DFT results

When a lone Ag ad-atom on Ru(10-10) is calculated with r2SCAN+rVV10 (remark: this method missed its lab check on barriers; the slab's magnetism may be an artefact), the hopping barrier along the easiest diffusion direction is 0.140 eV and the activation energy for adatom hopping in the second easiest direction is 0.674 eV.
When an individual zirconium atom on otherwise adsorbate-free W2N(001) with a tetragonal β-Mo2N-type lattice is calculated with RPBE (remark: the same calculation in r2SCAN+rVV10 missed its lab check on barriers; the surface is metastable, as it has a lower form), the hopping barrier along the easiest diffusion direction is 0.950 eV.
We ran RPBE on a Fe monomer on bare ZrN(100) (remark: the same calculation in r2SCAN+rVV10 missed its lab check on barriers; the program warned about an electronic state) and found that its hopping barrier along the easiest diffusion direction is 0.778 eV.
We ran rev-vdW-DF2 on a single H adatom on bare wurtzite ZnO(10-10) (remark: the same calculation in r2SCAN+rVV10 missed its lab check on barriers) and found that its hopping barrier along the easiest diffusion direction is 1.058 eV and its activation energy for adatom hopping in the second easiest direction is 1.925 eV.
When a lone Ge ad-atom on W(100) is calculated with GGA-PBEsol (remark: the same calculation in r2SCAN+rVV10 missed its lab check on barriers), the hopping barrier along the easiest diffusion direction is 1.704 eV, the activation energy for adatom hopping in the second easiest direction is 1.859 eV and the energy barrier for the exchange mechanism with a surface atom is 2.048 eV.
We ran GGA-PBEsol on a lone In ad-atom on Ta(110) (remark: the same calculation in r2SCAN+rVV10 missed its lab check on barriers) and found that its hopping barrier along the easiest diffusion direction is 0.137 eV.
We ran RPBE on a single Nb adatom on bare CoSi2(111), ending in a Si-Co-Si trilayer (remark: the same calculation in r2SCAN+rVV10 missed its lab check on barriers) and found that its hopping barrier along the easiest diffusion direction is 2.174 eV.
When a single Nb adatom on monolayer MoSe2 is calculated with HSE06//r2SCAN+rVV10 (remark: the same calculation in r2SCAN+rVV10 missed its lab check on barriers), the hopping barrier along the easiest diffusion direction is 0.623 eV.
We ran r2SCAN+rVV10 in VASP on a lone molybdenum atom on copper (111) carrying 25% of a monolayer of iodine (remark: not checked against measurements; the adatom is only metastable, as it can enter the surface; the adatom is metastable, as it's lower once it enters or rearranges the surface; it may sink or react before it hops; the added element's arrangement is assumed) and found that its hopping barrier along the easiest diffusion direction is 0.112 eV.
We ran RPBE on a lone Ni ad-atom on Zr(0001) (remark: the same calculation in r2SCAN+rVV10 missed its lab check on barriers; the adatom is metastable, as it's lower once it enters or rearranges the surface; the program warned about an electronic state; the slab's magnetism may be an artefact) and found that its hopping barrier along the easiest diffusion direction is 0.195 eV.
We ran HSE06//r2SCAN+rVV10 on a single Na adatom on monolayer 1T-HfS2 (remark: the same calculation in r2SCAN+rVV10 missed its lab check on barriers; the program warned about an electronic state; may depend on the cell and k-mesh) and found that its hopping barrier along the easiest diffusion direction is 0.129 eV.
We ran RPBE on a single Si adatom on Rh(111) (remark: the same calculation in r2SCAN+rVV10 missed its lab check on barriers) and found that its hopping barrier along the easiest diffusion direction is 0.304 eV.
When a lone Si ad-atom on Nb(100) is calculated with RPBE (remark: the same calculation in r2SCAN+rVV10 missed its lab check on barriers), the hopping barrier along the easiest diffusion direction is 1.847 eV and the energy barrier for the exchange mechanism with a surface atom is 1.861 eV.
We ran r2SCAN+rVV10 on a single Cu adatom on monolayer WS2 (remark: this method missed its lab check on barriers) and found that its hopping barrier along the easiest diffusion direction is 0.253 eV.
We ran HSE06//r2SCAN+rVV10 on one Sn atom adsorbed on a monolayer of h-BN (remark: the same calculation in r2SCAN+rVV10 missed its lab check on barriers) and found that its hopping barrier along the easiest diffusion direction is 0.163 eV.
We ran GGA-PBEsol on a lone Fe ad-atom on Ag(100) (remark: the same calculation in r2SCAN+rVV10 missed its lab check on barriers) and found that its hopping barrier along the easiest diffusion direction is 0.791 eV and its energy barrier for the exchange mechanism with a surface atom is 0.499 eV.
When a lone Fe ad-atom on Au(111) is calculated with r2SCAN+rVV10 (remark: this method missed its lab check on barriers), the hopping barrier along the easiest diffusion direction is 0.119 eV.
When a lone Cr ad-atom on Ti(0001) is calculated with GGA-PBEsol (remark: the same calculation in r2SCAN+rVV10 missed its lab check on barriers; the program warned about an electronic state), the hopping barrier along the easiest diffusion direction is 0.066 eV.
When an isolated Zr adatom on the clean (010) surface of NiSi (space group Pnma, shortest axis b) is calculated with rev-vdW-DF2 (remark: the same calculation in r2SCAN+rVV10 missed its lab check on barriers; the adatom is metastable, as it's lower once it enters or rearranges the surface; it may sink or react before it hops; the thin slab distorts; the surface is metastable, as it has a lower form), the hopping barrier along the easiest diffusion direction is 1.690 eV.
We ran r2SCAN+rVV10 on a single Sb adatom on Si(100)-(2×1), with one Cl on each dimer atom (remark: this method missed its lab check on barriers; the adatom is metastable, as it's lower once it enters or rearranges the surface) and found that its hopping barrier along the easiest diffusion direction is 0.035 eV and its activation energy for adatom hopping in the second easiest direction is 0.044 eV.
When a single Cu adatom on Al(111) with Zr in a quarter of its top layer is calculated with RPBE (remark: not checked against measurements; the adatom is metastable, as it's lower once it enters or rearranges the surface; the added element's arrangement is assumed), the hopping barrier along the easiest diffusion direction is 0.090 eV.
We ran GGA-PBEsol on a lone Pt ad-atom on Mg(0001) (remark: the same calculation in r2SCAN+rVV10 missed its lab check on barriers; the adatom is metastable, as it's lower once it enters or rearranges the surface) and found that its hopping barrier along the easiest diffusion direction is 0.221 eV and its energy barrier for the exchange mechanism with a surface atom is 0.175 eV.
We ran GGA-PBEsol on a lone Pt ad-atom on Zn(0001) (remark: the same calculation in r2SCAN+rVV10 missed its lab check on barriers; the adatom is metastable, as it's lower once it enters or rearranges the surface) and found that its hopping barrier along the easiest diffusion direction is 0.027 eV and its energy barrier for the exchange mechanism with a surface atom is 0.497 eV.
We ran rev-vdW-DF2 on a single Na adatom on the bare anatase TiO2(101) surface (remark: the same calculation in r2SCAN+rVV10 missed its lab check on barriers) and found that its hopping barrier along the easiest diffusion direction is 0.525 eV and its activation energy for adatom hopping in the second easiest direction is 0.928 eV.
When a single Ru adatom on monolayer MoTe2 is calculated with HSE06//r2SCAN+rVV10 (remark: the same calculation in r2SCAN+rVV10 missed its lab check on barriers; the adatom is metastable, as it's lower once it enters or rearranges the surface; the program warned about an electronic state), the hopping barrier along the easiest diffusion direction is 0.799 eV.
We ran rev-vdW-DF2 on a C monomer on bare NiAl(110) (remark: the same calculation in r2SCAN+rVV10 missed its lab check on barriers) and found that its hopping barrier along the easiest diffusion direction is 1.719 eV.
We ran GGA-PBEsol on a single Al adatom on Pd(100) (remark: the same calculation in r2SCAN+rVV10 missed its lab check on barriers) and found that its hopping barrier along the easiest diffusion direction is 1.220 eV and its energy barrier for the exchange mechanism with a surface atom is 0.633 eV.
When an individual Al adatom on Ni(111) at +1.5% (tensile) in-plane biaxial strain is calculated with RPBE (remark: not checked against measurements), the hopping barrier along the easiest diffusion direction is 0.079 eV.
When a lone Mn ad-atom on Ir(100) is calculated with RPBE (remark: the same calculation in r2SCAN+rVV10 missed its lab check on barriers), the hopping barrier along the easiest diffusion direction is 0.700 eV.
When a single Pb adatom on bare AlN(10-10) is calculated with HSE06//r2SCAN+rVV10 (remark: the same calculation in r2SCAN+rVV10 missed its lab check on barriers; assumes that the spin changes freely along the path), the hopping barrier along the easiest diffusion direction is 0.230 eV and the activation energy for adatom hopping in the second easiest direction is 1.144 eV.
When one gold atom adsorbed on a 1T-phase ZrS2 monolayer is calculated with r2SCAN+rVV10 (remark: this method missed its lab check on barriers; may depend on the cell and k-mesh), the hopping barrier along the easiest diffusion direction is 0.268 eV.
We ran rev-vdW-DF2 on a Mn monomer on bare MgO(100) (remark: the same calculation in r2SCAN+rVV10 missed its lab check on barriers) and found that its hopping barrier along the easiest diffusion direction is 0.510 eV.